Computed values

Formula  Space group  System  Functional  Result
Na2PdF6  Fm-3m  -  SevenNet-0+D3(BJ) (machine-learned potential)  frequency of the lowest Γ-point optical mode (negative values denote imaginary frequencies) -128.2 cm^-1
TiCoNi2Al2  Amm2  -  MACE-MPA-0 (machine-learned potential)  frequency of the lowest Γ-point optical mode (negative values denote imaginary frequencies) 19.47 cm^-1
BiInGa2O6  P-3m1  -  SevenNet-l3i5 (machine-learned potential)  frequency of the lowest Γ-point optical mode (negative values denote imaginary frequencies) 57.98 cm^-1
LiInO2  I41/amd  -  DFT (PBEsol)  frequency of the lowest Γ-point optical mode (negative values denote imaginary frequencies) 125.7 cm^-1; direction-averaged optical dielectric constant 4.411; isotropically averaged refractive index n(λ → ∞) 2.100; birefringence (ne − no) -0.011
WMoS2Se2  P-6m2  -2.4% isotropic strain within the (0001) plane  rev-vdW-DF2  frequency of the lowest Γ-point optical mode (negative values denote imaginary frequencies) 26.14 cm^-1
rutile ZnF2  -  external pressure of 2.5 GPa  PET-OMAD-S+D3(BJ) (machine-learned potential)  frequency of the lowest Γ-point optical mode (negative values denote imaginary frequencies) -49.79 cm^-1
TaTiMo2  P2/m  -  DFT (PBE)  frequency of the lowest Γ-point optical mode (negative values denote imaginary frequencies) 134.5 cm^-1
CsCdI2Br  Pmmm  -  DFT (PBEsol)  frequency of the lowest Γ-point optical mode (negative values denote imaginary frequencies) 16.04 cm^-1; direction-averaged optical dielectric constant 4.573